Computed values

Calculations on an oxygen vacancy (VO) in hafnium(IV) oxide [Pca2₁] (on the O site with 4 Hf neighbours at a mean 2.18 Å, net spin 0 μB at charge +2 and 1 μB at charge +1, in a metastable form at charge +1) with DD-r2SCAN (remark: such values missed their lab check) yield an Eem for electron capture at q = +2 (vertical, if radiative) of 1.19 eV, a vertical optical transition energy for electron ionization at q = +1 of 4.16 eV, a vertical PL energy, valence band hole captured by the defect at q = +1 of 2.71 eV and a vertical valence-band-to-defect transition energy, initial charge +2 of 5.69 eV.
Calculations on the aqueous cleavage of the Al-O bond of Al(OH)2(H2O)-OSi(OH)3 (a cluster model of a silicate of Al) by NH2OH (by its O) (3 further explicit waters, etchant at 1 mol/L, a path on which the metal first binds the new group) with ωB97M-V/SMD//B3LYP-D4 (remark: this method missed its lab check; the change with temperature is unreliable; the metal has fewer neighbors than in many solids, so may react far more easily than its film; the metal may hold too few waters; ωB97M-V's barriers on metals are below measured ones; forms with a further bridge, which can be much lower, were left out) yield an effective activation Gibbs energy at 80 °C (maximum rise above the lowest preceding minimum, reactants included) of 57.7 kJ mol⁻¹ and a per-bond log10 TST rate (rate in s⁻¹) for 1 M etchant at T = 80 °C of 4.3.
With r2SCAN+rVV10, we obtain for the etch step (*O)SiF3 + ClF3(g) → *OClF2 + SiF4(g) (ClF3 breaking the last Si-O back bond; once the site has reacted with 1 HF) on a-SiO₂ with a surface fluorine concentration of 4.1 at./nm² (at the Si that starts bonded to F at 1.56, F at 1.57, F at 1.57 and O at 1.61 Å, whose 1.61 Å bond breaks, 1.45 nm² cell) (remark: one patch of a glass that a learned potential made; one site of one small amorphous model; the surface is metastable, as it has a lower form; charges from the smooth valence density) an AIM atomic charge of the reacting O at the TS geometry of -1.37 e, an AIM atomic charge of the reacting Si at the TS geometry of 3.30 e, an AIM atomic charge of the reacting Cl at the TS geometry of 1.28 e and an AIM atomic charge of the reacting F at the TS geometry of -0.78 e.
Calculations on an Al(CH₃)I₂ adsorbate on γ-phase TiAl(110) with Al termination with rev-vdW-DF2 (remark: this method missed its lab check; some starts fell apart, so it may be short-lived) yield a ΔE_ads (negative for stable adsorption) of -1.91 eV and a formation energy (reference phases: Al(s), CH₄(g), HI(g), H₂(g)) of -3.20 eV.
With rev-vdW-DF2, we obtain for an adlayer of AlCl on Mo(110) (1.12 nm² cell) an electron work function at a surface coverage of 10.7 nm⁻² of 4.97 eV, a mean Bader partial charge summed over each adsorbate, at 10.7 adsorbates per square nanometer of 0.39 e, an electron work function at a surface coverage of 11.6 nm⁻² of 5.14 eV, a mean Bader partial charge summed over each adsorbate, at 11.6 adsorbates per square nanometer of 0.33 e, an electron work function at a surface coverage of 12.5 nm⁻² of 5.29 eV and a mean Bader partial charge summed over each adsorbate, at 12.5 adsorbates per square nanometer of 0.39 e.
Calculations on V_O near the Al₂SiO₅/GaN(0001) interface (5.0 Å into the amorphous Al2SiO5 from interface 1, the Ga face, (0001), of GaN against Al2SiO5, total charge +1, reaction: H in the O vacancy → the vacancy + H on a nearby anion) with HISS (remark: one path at one site in one model; the products have a lower arrangement; not checked against measurements) yield a reverse barrier of 0.59 eV and a ΔE_rxn of 2.06 eV.
With harmonic transition-state theory on optB88-vdW//rev-vdW-DF2, we obtain for the reaction Ru(PhEt)(chd)* → Ru(cyclo[C(CHCH3)CHCHCHCHCH])(chd)* + H* on Ru(0001) precovered with 3.8 NH per nm² (1.59 nm² cell, PhEt: ethylbenzene, chd: 1,3-cyclohexadiene) (remark: the same calculation in rev-vdW-DF2 missed its lab check on clean surfaces' barriers; any barrier to entering the layer is left out; may be too fast, as any rise to the separated fragments isn't counted) a common logarithm of the reaction probability per surface collision from the gas phase at 300 °C, layer blocking not included of 0.0.
With RPBE//r2SCAN+rVV10, we obtain for the reaction HfI* + F* + SiI4(g) → HfI2* + SiFI3(g) at a top Hf atom (originally bonded to 6 F) on amorphous HfF₄ (a-HfF₄) (1.39 nm² cell) (remark: not checked against measurements; one site of one small amorphous model) a ligand uptake energy (negative = exothermic) of 0.29 eV.
Calculations on dissociative electron attachment to gas-phase SeCl₄ yielding Cl⁻ and SeCl₃ with B2GP-PLYP-D3(BJ)//ωB97X-D3(BJ) (remark: not checked against measurements) yield a minimum energy thermochemically required for the reaction at 0 K of -1.69 eV.
With HSE06 (partly with r2SCAN force constants) + T-matrix and Boltzmann transport, we obtain for a hafnium-on-carbon substitution (HfC) in zinc blende carborundum (neutral, Hf relaxed off the site, like an interstitial beside a vacancy) (remark: the same calculation in r2SCAN missed its lab check; may not be converged in the phonon mesh; from a small supercell, whose images affect the defect strongly) a defect concentration at which κ_latt(300 K) is 10% below its defect-free value of 1.3e+18 cm^-3 and a defect concentration at which κ_latt(300 K) is 50% below its defect-free value of 2e+19 cm^-3.
With RPBE ΔSCF on r2SCAN+rVV10 geometries, we obtain for an O atom (bonded to C, and to W of the surface; accepting an H bond from O) of intact adsorbed acetylacetone (enol) on clean W(110) (coverage 0.88 per nm²) (remark: its lab check passed, but had no case like this) an O 1s core-level binding energy relative to EF (calibrated against one experimental peak) of 531.24 eV.
With optB88-vdW//rev-vdW-DF2, we obtain for the reaction N2* → 2 N* on Ni(111) (remark: not checked against measurements) an energy change of the surface reaction, each species adsorbed on its own of 0.09 eV.
Calculations on an O vacancy (charge +1; the missing O was bonded to 4 Zn; nearest metals Zn at 1.9 Å, Zn at 1.9 Å, Zn at 2.0 Å, Zn at 2.4 Å and Zn at 3.4 Å) in amorphous In-Zn oxide (In:Zn = 1:2) with LAK on r2SCAN geometries (remark: not checked against measurements; a learned potential made the glass; it may ionize in a larger cell; this form is never the stable one in HSE06) yield an In, Ga and H hyperfine-induced ESR width (SD of the full spectrum about its centre) of 13.6 mT, a square root of the second central moment of the full EPR spectrum due to In, Ga and H hyperfine interactions without the nucleus contributing most of 11.9 mT and a normalized participation ratio of the spin density (~160-atom cell) of 0.103.
Calculations on Al-doped polar orthorhombic (Pca2_1) ZrO₂ with Al on 6.25% of cation sites, compensating vacancies on 1.56% and uncompensated vacancies on 3.12% of the O sites (stress-free, one quasi-random Zr30Al2O61 cell) with r2SCAN (remark: not checked against measurements) yield a Hill-averaged bulk modulus of 198 GPa and a shear modulus G (VRH) of 87 GPa.
With r2SCAN, we obtain for an O atom (bonded to 2 In and 2 Ga; 2.72 Å from the defect) at an O vacancy (charge 0; the missing O was bonded to 1 In and 2 Ga; nearest metals Ga at 1.7 Å, Ga at 1.7 Å, In at 2.5 Å, In at 2.9 Å and Ga at 3.2 Å) in amorphous InGaO_x (In/Ga = 1/1) (remark: such values missed their lab check; a learned potential made the glass) a ¹⁷O C_Q of -0.91 MHz and an electric-field-gradient (EFG) asymmetry η of 0.59.
Calculations on the etch step (*Si)2(*SiH)Si(OH) + HF(g) → (*Si)(*SiH)SiF(OH) + *SiH (HF breaking the Si-Si back bond) on silicon (100)-(2×1) whose dimers each hold one OH and one hydrogen, with all OH on the same side of the row (1.18 nm² cell) with r2SCAN+rVV10 yield a r(Si-F) at the TS, bond formed of 2.56 angstrom, a r(Si-H) at the TS, bond formed of 1.63 angstrom, a F-H separation at the saddle point (bond broken in the reaction) of 1.62 angstrom, a Si–Si distance at the saddle point, bond broken by the reaction of 2.76 angstrom and a lower-bound estimate of the imaginary harmonic frequency at the transition state of 366 cm⁻¹.
With PBEsol, we obtain for anatase TiO2 with 1 Sc for Ti and 1 interstitial Li in 8 formula units (lowest arrangement found, stress-free, space group P1, the ideal anatase cell's axes a ≤ b) (remark: not checked against measurements; functionals give different space groups; the cell is polar, so this may be a frozen ferroelectric's response; includes local shifts around the defects) an ionic polarization P_ion (nominal charges) of 3.6 μC/cm².
With DD-RSH-CAM, we obtain for interstitial Al in HfZrO4 [Cmmm] (remark: a lower state may be missing; this method missed its lab check) an E(3+/2+) - E_VBM of 5.59 eV and an E_CBM - E(3+/2+) of 0.86 eV.
With B2GP-PLYP-D3(BJ)//ωB97X-D3(BJ), we obtain for gaseous MgCp2 (name: bis(cyclopentadienyl)magnesium) (remark: not checked against measurements) an IE_v of 8.08 eV and an adiabatic ionisation potential (AIP) of 8.00 eV.
With PBEsol on rescaled r2SCAN geometries, we obtain for cleavage through a sheet of Sn on Au sites in the (111) plane of Au [Fm-3m] (3.39 Sn per nm² or 1 per 4 primitive cells of the plane, neutral cell, cut between atomic planes 2.38 Å apart) (remark: not checked against measurements) a change in unrelaxed cleavage energy per Sn atom with respect to the pristine crystal of -0.73 eV, a σ_max of the rigid traction–separation curve (estimated at the r²SCAN peak position) of 12.1 GPa and a relative change in cohesive strength vs. the pure crystal (estimated at the r2SCAN peak-stress separation) of -21.7 %.
With PBEsol + Boltzmann transport with a constant mean free path, we obtain for Ga2 Li1 Pd1 [Fm3̄m] (r2SCAN structure) (remark: not checked against measurements) a relative resistivity change in a transverse magnetic field (orbital effect, averaged over three axes, B times mean free path of 100 T nm) of 0.88 %, a relative resistivity change in a transverse magnetic field (orbital effect, averaged over three axes, B times mean free path of 1000 T nm) of 23 %, a three-axis-averaged longitudinal orbital magnetoresistance at Bλ = 100 T·nm of 0.72 % and a three-axis-averaged longitudinal orbital magnetoresistance at Bλ = 1000 T·nm of 19 %.
With PBEsol, we obtain for wurtzite Al0.75Sc0.25N with compensating vacancies on 2.08% of the cation sites and compensating vacancies on 2.08% of the N sites (stress-free, one quasi-random Al35Sc12N47 cell) a lattice constant a of 3.240 angstrom and a lattice constant c of 4.954 angstrom.
Calculations on ZrO₂ (polar orthorhombic Pca2₁) doped with Lu on 6.25% of the cation sublattice and charge-balanced by vacancies on 1.56% of O sites (stress-free, one quasi-random Zr30Lu2O63 cell) with HSE06 on r2SCAN+rVV10 geometries (remark: not checked against measurements) yield a calculated energy gap (counting any defect levels) of 4.85 eV.
With optB88-vdW//rev-vdW-DF2, we obtain for Ir(CH₂CHCH₂)₂(CH₂CCH₂)* on Ir(111) (remark: the same calculation in rev-vdW-DF2 missed its lab check) a formation energy relative to Ir(s), CH₄(g) and H₂(g) of 6.99 eV.